## RhNb2Ta2 in I4/mmm
r2SCAN meta-GGA results
real part of the dielectric constant at a wavelength of 633 nm: -14
ε2 at 633 nm: 27

## Al2Pd5Ca3 in P4/mbm
r2SCAN meta-GGA results
real part of the dielectric constant at a wavelength of 633 nm: -10
ε2 at 633 nm: 7.4

## AgPtCa in Cmcm
r2SCAN meta-GGA results
real part of the dielectric constant at a wavelength of 633 nm: -4.1
ε2 at 633 nm: 15

## Al4Ag6Y in P-6m2
r2SCAN meta-GGA results
real part of the dielectric constant at a wavelength of 633 nm: -6.5
ε2 at 633 nm: 18

## Al3NbTi4 in P4/mmm
r2SCAN meta-GGA results
real part of the dielectric constant at a wavelength of 633 nm: 0.84
ε2 at 633 nm: 31

## Zn3PtCa2Ge4 in P-4m2
r2SCAN meta-GGA results
real part of the dielectric constant at a wavelength of 633 nm: 0.10
ε2 at 633 nm: 14

## InYPo2 in R-3m
r²SCAN+rVV10 results
real part of the dielectric constant at a wavelength of 633 nm: 21
ε2 at 633 nm: 3.9

## Hg3Yb in P63/mmc
r2SCAN meta-GGA results
real part of the dielectric constant at a wavelength of 633 nm: -9.5
ε2 at 633 nm: 17

## In7Ag2Sr3 in R-3m
r2SCAN meta-GGA results
real part of the dielectric constant at a wavelength of 633 nm: -12
ε2 at 633 nm: 16

## La2TiPd9 in P4/mmm
r2SCAN meta-GGA results
real part of the dielectric constant at a wavelength of 633 nm: 11
ε2 at 633 nm: 23

## Al3Zn in Pm-3m
r2SCAN meta-GGA results
real part of the dielectric constant at a wavelength of 633 nm: -40
ε2 at 633 nm: 43

## Pr8B7Cl7 in P-1
r2SCAN meta-GGA results
real part of the dielectric constant at a wavelength of 633 nm: 3.8
ε2 at 633 nm: 8.7

## VHfP in Pnma
r2SCAN meta-GGA results
real part of the dielectric constant at a wavelength of 633 nm: 3.0
ε2 at 633 nm: 20

## Zr6N in P-31m
r2SCAN meta-GGA results
real part of the dielectric constant at a wavelength of 633 nm: -0.53
ε2 at 633 nm: 25

## IrRhTiSc in F-43m
r2SCAN meta-GGA results
real part of the dielectric constant at a wavelength of 633 nm: -0.12
ε2 at 633 nm: 15

## NbTi2P in Cmcm
r2SCAN meta-GGA results
real part of the dielectric constant at a wavelength of 633 nm: 2.1
ε2 at 633 nm: 21

## ScMgCa2S4 in P2/m
r2SCAN meta-GGA results
real part of the dielectric constant at a wavelength of 633 nm: 2.4
ε2 at 633 nm: 1.3

## Pt4Mg7Ba3 in C2/m
r2SCAN meta-GGA results
real part of the dielectric constant at a wavelength of 633 nm: -7.8
ε2 at 633 nm: 15

## SnAg2Pd5 in I4/mmm
r2SCAN meta-GGA results
real part of the dielectric constant at a wavelength of 633 nm: -9.6
ε2 at 633 nm: 20

## Ga3In6Ba2 in P-62m
r2SCAN meta-GGA results
real part of the dielectric constant at a wavelength of 633 nm: -2.3
ε2 at 633 nm: 32

## GaMgCa in Pnma
r2SCAN meta-GGA results
real part of the dielectric constant at a wavelength of 633 nm: -13
ε2 at 633 nm: 25

## AlRu6Zr5 in Immm
r2SCAN meta-GGA results
real part of the dielectric constant at a wavelength of 633 nm: 8.8
ε2 at 633 nm: 22

## ordered VMnFeGe0.5Si0.5 in P-4m2
r2SCAN meta-GGA results
real part of the dielectric constant at a wavelength of 633 nm: 38
ε2 at 633 nm: 51

## Rh3Zn5 in Cmmm
r2SCAN meta-GGA results
real part of the dielectric constant at a wavelength of 633 nm: -3.2
ε2 at 633 nm: 21

## AuBaSb2 in Cmcm
r²SCAN+rVV10 results
real part of the dielectric constant at a wavelength of 633 nm: 3.0
ε2 at 633 nm: 12

## Ca8RhAg2 in C2/m
r2SCAN meta-GGA results
real part of the dielectric constant at a wavelength of 633 nm: -6.7
ε2 at 633 nm: 8.3

## Sn3Cu4MgSr2 in P-4m2
r2SCAN meta-GGA results
real part of the dielectric constant at a wavelength of 633 nm: -3.7
ε2 at 633 nm: 11

## PdCu6Ge2 in Immm
r2SCAN meta-GGA results
real part of the dielectric constant at a wavelength of 633 nm: -10
ε2 at 633 nm: 15

## Sc3HfIr4 in I4/mmm
r2SCAN meta-GGA results
real part of the dielectric constant at a wavelength of 633 nm: -5.1
ε2 at 633 nm: 13

## NbNiRuZn in F-43m
r2SCAN meta-GGA results
real part of the dielectric constant at a wavelength of 633 nm: 8.4
ε2 at 633 nm: 29

## BiGa3Au4La2 in P-4m2
r2SCAN meta-GGA results
real part of the dielectric constant at a wavelength of 633 nm: -3.6
ε2 at 633 nm: 18

## Ca8NiAg2 in C2/m
r2SCAN meta-GGA results
real part of the dielectric constant at a wavelength of 633 nm: -9.7
ε2 at 633 nm: 7.6